Calculated properties

monoclinic Mg2GeSiN4 [P21], neutral vacant Mg site (site 1 of 2), 32-atom host supercell by PBEsol+D3(BJ) → net magnetic moment of the simulation cell (spin only) 2 μ_B, largest atomic spin magnetic moment 0.445 μ_B
rhombohedral GaAlO3 [R32], neutral F in an interstitial position, 40-atom host supercell by RPBE → net magnetic moment of the simulation cell (spin only) 1 μ_B, largest atomic spin magnetic moment 0.240 μ_B
palmierite-type Sr3P2O8, neutral vacant Sr site (6-fold site), 52-atom host supercell by PBEsol+D3 → net magnetic moment of the simulation cell (spin only) 1.994 μ_B, largest atomic spin magnetic moment 0.132 μ_B
2H-CuInO2 [P63/mmc], neutral In vacancy, 32-atom cell by PBE → net magnetic moment of the simulation cell (spin only) 2.998 μ_B, largest atomic spin magnetic moment 0.225 μ_B
kalsilite KAlSiO4 [P31c], Ba on the K site, 25% Ba-doped by PBEsol (remark: doubtful) → net magnetic moment of the simulation cell (spin only) 0.440 μ_B, largest atomic spin magnetic moment 0.039 μ_B
monoclinic La2Ti2SiO9 [C2/m], neutral vacant O site (site 7 of 7), 28-atom host supercell by PBEsol (remark: doubtful) → net magnetic moment of the simulation cell (spin only) 0.499 μ_B, largest atomic spin magnetic moment 0.081 μ_B
orthorhombic MnZnF4 [Cmmm], neutral vacant Mn site, 24-atom host supercell by PBE → net magnetic moment of the simulation cell (spin only) 13 μ_B
Y2Sc2InN5 [I4/mmm], C substituting for N (next to 5 Sc and 1 Y), 10% C by LAK (remark: doubtful: the moment doesn't fit the electron count, so bands are partly filled on this k-mesh) → net magnetic moment of the simulation cell (spin only) 0.518 μ_B, largest atomic spin magnetic moment 0.180 μ_B
monoclinic CdZnO2 [Cm], neutral vacant Cd site, 36-atom supercell, +3% in-plane biaxial strain, (10-10)-oriented in the ordered crystal's frame by LDA → net magnetic moment of the simulation cell (spin only) 1.93 μ_B, largest atomic spin magnetic moment 0.334 μ_B
orthorhombic GeSi3O8 [Cmmm], N on the O site (site 1 of 3), site fraction 1/16 by rVV10 → net magnetic moment of the simulation cell (spin only) 1 μ_B, largest atomic spin magnetic moment 0.543 μ_B
rhombohedral InAlSb2 [R3m], Pb on the Al site, site fraction 1/7 by PBEsol (remark: doubtful) → net magnetic moment of the simulation cell (spin only) 0.145 μ_B, largest atomic spin magnetic moment 0.010 μ_B
Sn3SiC4 [P-43m], neutral Si vacancy, 32-atom cell by PBEsol → net magnetic moment of the simulation cell (spin only) 2 μ_B, largest atomic spin magnetic moment 0.215 μ_B
orthorhombic TaNbP2 [Imm2], neutral vacant P site (next to 4 Nb and 2 Ta), 36-atom host supercell by PBE (remark: doubtful) → net magnetic moment of the simulation cell (spin only) 0.191 μ_B, largest atomic spin magnetic moment 0.016 μ_B
monoclinic ScInN2 [P2/m], neutral vacant In site (site 1 of 2), 24-atom host supercell by PBE (remark: doubtful: the moment doesn't fit the electron count, so bands are partly filled on this k-mesh) → net magnetic moment of the simulation cell (spin only) 1.18 μ_B, largest atomic spin magnetic moment 0.392 μ_B
monoclinic Hf2GeSiO8 [C2], Ta on the Hf site (site 2 of 2), site fraction 1/4 by PBE → net magnetic moment of the simulation cell (spin only) 1 μ_B
rock-salt PbSe [Fm-3m], neutral Pb interstitial, 32-atom cell by WC (remark: doubtful) → net magnetic moment of the simulation cell (spin only) 0.134 μ_B, largest atomic spin magnetic moment 0.017 μ_B